- Ni<sub>3</sub>Sb(111) surface (No. 221), 4.2 Å thick: PBEsol+DMFT computed E<sub>gap</sub> 0.0 eV
- AlCuScZn (No. 216), Y substitutional on Sc, 1/8 substitution: DFT-LDA electronic density of states near the Fermi level (within about 0.4 eV) 0.292 states/eV per atom
- STeY<sub>2</sub> (No. 160): HSE (remark: doubtful: it includes the strain energy of another functional's geometry) formation energy -1.9 eV per atom
- Y4RuIr2 (R-3m), neutral Y-on-Ru antisite, 28-atom cell: r2SCAN+SOC electronic density of states near the Fermi level (within about 0.4 eV) 0.552 states/eV per atom
- AlNi<sub>5</sub>Pt<sub>6</sub> (No. 12): PBEsol+SOC (remark: doubtful: the run may have ended in a false, metastable or unconverged electronic or spin state) magnetic moment per atom 0.3 μ_B/atom
- MgHfBi (I4/mmm), Cd substituting for Mg, 10% Cd: HSE electronic density of states near the Fermi level (within about 0.4 eV) 0.363 states/eV per atom
- GeSi<sub>6</sub>Sn (No. 25), neutral Sn vacancy, 32-atom simulation cell, with respect to the elemental phases: HSE (remark: doubtful: it includes the strain energy of another functional's geometry) formation energy 3.0 eV
- AlC<sub>3</sub>Ta<sub>4</sub> (No. 194), Mg substitutional on Ta (6-fold site), with 4.17% magnesium: r²SCAN electronic density of states near the Fermi level (within about 0.4 eV) 0.242 states/eV per atom
- Mg<sub>11</sub>S<sub>18</sub>SbZn<sub>6</sub> (No. 1): DFT-LDA largest local magnetic moment (spin contribution) 0.261 μ_B
- Co<sub>2</sub>Ni<sub>3</sub>Pd<sub>2</sub>(110) surface (No. 44), 10.4 Å thick: r2SCAN+rVV10 electronic density of states near the Fermi level (within about 0.2 eV) 0.872 states/eV per atom, spin polarisation in the vicinity of the Fermi level -68.31 %, largest local magnetic moment (spin contribution) 2.178 μ_B
- AuBi<sub>2</sub>Sb(10-10) surface (No. 166), 6.2 Å thick: GGA-PBEsol E<sub>vac</sub> − E<sub>F</sub> 4.4 eV
- Hf<sub>4</sub>S<sub>5</sub>Se<sub>2</sub>Te (No. 8), neutral S vacancy (site 2 of 5), 24-atom simulation cell, with respect to the elemental phases: HSE06+D3(BJ) (remark: doubtful: it includes the strain energy of another functional's geometry) formation energy 5.1 eV
- Ag<sub>4</sub>Cu (No. 12), neutral Ag vacancy, supercell of 30 atoms, under copper-rich conditions: r2SCAN-L (remark: doubtful: it includes the strain energy of another functional's geometry) formation energy 0.8 eV
- GaInSeTe, Cd substitutional on In in a sheet, 1/9 substitution: WC (remark: doubtful) E<sub>vac</sub> − E<sub>F</sub> 4.9 eV
- cubic perovskite MnO<sub>3</sub>Sr: GGA-PBEsol electronic density of states near the Fermi level (within about 0.4 eV) 0.452 states/eV per atom, spin polarisation in the vicinity of the Fermi level 84.69 %, largest local magnetic moment (spin contribution) 2.438 μ_B [experimental value: ordered moment = 2.6 μB (cubic, for Mn, 77 K)]
- Mg<sub>2</sub>RhSi (No. 194): MACE-MPA-0 (machine-learned potential) volume per atom 17 Å3/atom